Computed values

formula; symmetry; functional; magnetic moment per atom [μ_B/atom]
Mn₃Ni; I4/mmm, #139; DFT-PBEsol; 0.31